- Bi2TeO6 [P2_1/c, monoclinic]: r2SCAN meta-GGA electron density of states mass 3.5 m_e, effective density of conduction states at 300 K 1.7e+20 per cm³, distance to the next conduction band 0.00 eV, hole mass 8.3 m_e, hole density of states mass 12 m_e, effective density of valence states at 300 K 1e+21 per cm³
- C10H9ClN2O4 [Pc]: r2SCAN+rVV10 electron density of states mass 12 m_e, effective density of conduction states at 300 K 1e+21 per cm³, distance to the next conduction band 0.00 eV, hole mass 3.0 m_e, hole density of states mass 4.9 m_e, effective density of valence states at 300 K 2.7e+20 per cm³